Ni₂SnTe₂ (P6₃/mmc) by r2SCAN+rVV10 -> imaginary part of the interband dielectric function at 3 eV 13, imaginary part of the interband dielectric function at 5 eV 8.6
Ba3Au2Zn2Sb4 (P-3m1) by r2SCAN+rVV10 -> C11 106 GPa, C12 39.7 GPa, C13 26.1 GPa, C33 71.3 GPa, C44 18.8 GPa, C14 -5.7 GPa
C₉H₆N₂O (P1̄) by r2SCAN+rVV10 -> closest C–H contact distance 1.08 Å, closest C–N contact distance 1.15 Å, closest C–O contact distance 1.36 Å, shortest C–C distance 1.38 Å
K2InGaO4 (I-4) by r2SCAN + SOC -> hole-band spin splitting 0.00 meV, conduction-band spin splitting Δc 0.00 meV